Computed values

At the DFT (PBE) level, Ta4B3 (space group #160) shows a density of states within about 0.2 eV of the Fermi level of 0.499 states/eV per atom. According to DFT (PBE), TaNb3As2P2 (space group #8) (+0.8% uniaxial strain along [100]) has a density of states within about 0.2 eV of the Fermi level of 0.165 states/eV per atom, an energy relative to the unstrained cell of 0.600 meV/atom and a uniaxial stress, positive in tension of 1.537 GPa.